| Formula | Symmetry | Theory | Cell volume per atom [Å³ per atom] |
|---|---|---|---|
| HfTi4MnSb2 | I4/mcm, tetragonal | r²SCAN | 18 |
| FeOF | Pmn21, orthorhombic | GGA-PBEsol | 11 |